Simulation summary

rigid-ion Morse (force field) gives CaZn6O7 (Imm2) (remark: without LO-TO splitting) a maximum zone-center phonon frequency (no LO-TO splitting) of 665 cm^-1.
DFT (PBEsol) predicts that the calcium zinc fluoride Ca3ZnF8 (Cmmm) ((100) in-plane biaxial strain of -2.4%) has an average electron effective mass of 0.59 m0.